Simulation summary

Within r2SCAN with HSE06 band edges, Al₂O₃ covered by largely disordered V₃Lu, interfacial oxygen 7 nm⁻² (remark: a learned potential made the glass; doubtful) is found to have a hole barrier of 5.246 eV. Within r2SCAN+rVV10, a film of CaPtF₆(011̄2) on AlF₃(101̄1) is found to have a work of separation of 0.75 J/m², a shortest distance across of 1.83 Å and an interface dipole of -2.15 eV. Within r2SCAN+rVV10 with dielectric-dependent hybrid r2SCAN band edges, a CuAlSe₂(110)/AlP(110) heterostructure (remark: this method missed its lab check) is found to have a conduction offset (film less substrate) of 0.41 eV. the Ru(0001)/rock salt-structured KBr(001) interface was studied in r2SCAN+rVV10 with HSE06 band edges, where its electron barrier equals 2.00 eV. a Sb₂TeSe₂(0001)/SrO₂(001) heterostructure was studied in r2SCAN+rVV10 with HSE06 band edges, where its valence offset (film less substrate) equals 1.09 eV and its conduction offset (film less substrate) equals -3.11 eV. Within r2SCAN+rVV10 with HSE06 band edges, the Ag(001)/β-NaFeO2-structured MgSiN₂(100) interface is found to have an electron barrier of 3.38 eV. Within r2SCAN+rVV10, P63mc ZnS(10-10) [4H polytype] on P2/c InNbO4(11-1) is found to have a work of separation of 0.79 J/m², a shortest distance across of 1.94 Å and an interface dipole of 0.35 eV. TiN(001) on MgO(001) (rock salt structure) was studied in r2SCAN+rVV10 with HSE06 band edges, where its electron barrier equals 2.78 eV.